(010) ordered InAs0.75P0.25 surface [Pmm2, #25], outermost layer InAs, subsurface InAs and InAs, from the bulk band edges
functional: r2SCAN+rVV10
electron affinity: 4.76 eV